Simulation summary

Compound, experiment, Method, VRH shear modulus G [GPa], Hill Young's modulus EH [GPa], c11 [GPa], c12 [GPa], c44 [GPa], Voigt-Reuss-Hill Poisson ratio ν_VRH
Si, "shear modulus 64.1 GPa, Young's modulus 162 GPa, C11 167 GPa, C12 64 GPa (cubic, single crystal, 298 K), C44 79.6 GPa (single crystal, 298 K, adiabatic), Poisson's ratio 0.223", PET-OMat-S (machine-learned potential), 59.82, 145.8, 147.1, 55.92, 71.74, 0.218